ZnEt2 adsorbed on bare Ge(111), with adatoms and rest atoms (2×2), coverage 0.60 per nm², intact by ωB97M-V//r2SCAN+rVV10 (remark: the same calculation in r2SCAN+rVV10 missed its lab check; at best metastable, as a reacted form is lower in r2SCAN+rVV10) -> adsorption energy (negative if bound) -0.72 eV
atomic I on NiSi2(111), Si termination, precovered by 15.6 Si per nm², 1.15 nm² cell by optB88-vdW//rev-vdW-DF2 (remark: the same calculation in rev-vdW-DF2 missed its lab check on clean surfaces) -> adsorption energy E_ads (negative = bound) -2.44 eV, ΔΔE_ads vs. clean surface (positive = weaker binding) 0.09 eV
Ru(cymene)(tmm) adsorbed on Ru(0001) precovered with 7.5 CO per nm², 1.59 nm² cell, cymene: p-cymene, tmm: trimethylenemethane by RPBE//rev-vdW-DF2 (remark: the same calculation in rev-vdW-DF2 missed its lab check on clean surfaces) -> adsorption energy E_ads (negative = bound) 1.44 eV, ΔΔE_ads vs. clean surface (positive = weaker binding) 0.40 eV
TaI5 on TaSi2(10-12) with Si termination and an H precoverage of 13.8 per nm², 1.53 nm² cell by r2SCAN+rVV10//rev-vdW-DF2 (remark: the same calculation in rev-vdW-DF2 missed its lab check on clean surfaces) -> adsorption energy E_ads (negative = bound) -1.34 eV
CH3 adsorbed on Si-terminated PtSi(011) (axes b < a < c) precovered with 3.8 CH2CHCH2 per nm², 1.58 nm² cell by RPBE//rev-vdW-DF2 (remark: the same calculation in rev-vdW-DF2 missed its lab check on clean surfaces) -> adsorption energy E_ads (negative = bound) -2.25 eV, ΔΔE_ads vs. clean surface (positive = weaker binding) 0.40 eV
Ni(CH2CHCH2)2 on nickel-terminated δ-Ni2Si(100) (axes b < a < c) with a pre-existing CH2CHCH2 coverage of 2.9 per nm², 1.05 nm² cell by optB88-vdW//rev-vdW-DF2 (remark: the same calculation in rev-vdW-DF2 missed its lab check on clean surfaces) -> adsorption energy E_ads (negative = bound) -0.92 eV, ΔΔE_ads vs. clean surface (positive = weaker binding) 2.01 eV
OH on the fluorinated α-Al2O3 (0001) face with 5.1 on-top F and 5.1 bridging F per square nanometre, coverage 0.73 per nm², intact by RPBE-D3//r2SCAN+rVV10 (remark: not checked against measurements) -> adsorption energy (negative if bound) -0.88 eV
dicobalt hexacarbonyl tert-butylacetylene adsorbed on bare InP(110), coverage 0.68 per nm², intact by r2SCAN+rVV10 (remark: this method missed its lab check) -> adsorption energy (negative if bound) -0.92 eV
TaF5 on Al3Ta(110) with Al termination and an I precoverage of 2.9 per nm², 1.4 nm² cell by r2SCAN+rVV10//rev-vdW-DF2 (remark: the same calculation in rev-vdW-DF2 missed its lab check on clean surfaces; an adsorbed state may be short-lived) -> adsorption energy E_ads (negative = bound) -2.43 eV, ΔΔE_ads vs. clean surface (positive = weaker binding) 0.14 eV
NbCl5 adsorption complex on fully NH-terminated TiN(111), the NH sitting in the following N layer positions, coverage 1.08 per nm², intact by r2SCAN+rVV10 (remark: not checked against measurements; an idealized termination) -> adsorption energy (negative if bound) -1.73 eV
CH3 adsorbed on Ru/Si-terminated CsCl-type RuSi(110) precovered with 16.5 Ru per nm², 0.97 nm² cell by optB88-vdW//rev-vdW-DF2 (remark: the same calculation in rev-vdW-DF2 missed its lab check on clean surfaces; the program warned about an electronic state) -> adsorption energy E_ads (negative = bound) -2.67 eV, ΔΔE_ads vs. clean surface (positive = weaker binding) -0.87 eV
atomic I adsorbed on Al-terminated θ-CuAl2(001) precovered with 6.2 C2H5 per nm², 1.46 nm² cell by rev-vdW-DF2 (remark: this method missed its lab check on clean surfaces; the surface itself rearranges; the layer has a lower arrangement that the search missed) -> adsorption energy E_ads (negative = bound) -2.05 eV, ΔΔE_ads vs. clean surface (positive = weaker binding) 0.80 eV
Ta(NtBu)(NEt2)3 adsorbed on bare AlN(10-10), coverage 0.59 per nm², intact by HSE06-D3//r2SCAN+rVV10 (remark: not checked against measurements; partly dissociated, with a bond stretched by over 18%) -> adsorption energy (negative if bound) -5.16 eV
CH2CHNH2 adsorbed on Co/Si-terminated CoSi2(110) by RPBE//rev-vdW-DF2 (remark: the same calculation in rev-vdW-DF2 missed its lab check) -> adsorption energy E_ads (negative = bound) -0.64 eV, formation energy relative to CH4(g), NH3(g) and H2(g) 2.39 eV
PF3 adsorbed on Al/Rh-terminated RhAl(110) precovered with 4.0 Al(CH3) per nm², 1.01 nm² cell by rev-vdW-DF2 (remark: this method missed its lab check on clean surfaces) -> adsorption energy E_ads (negative = bound) -1.78 eV, ΔΔE_ads vs. clean surface (positive = weaker binding) -0.04 eV
F2 adsorbed on bare bixbyite-structured In2O3(111), coverage 0.56 per nm², intact by ωB97M-V//r2SCAN+rVV10 (remark: not checked against measurements; at best metastable, as a reacted form is lower in r2SCAN+rVV10) -> adsorption energy (negative if bound) 0.22 eV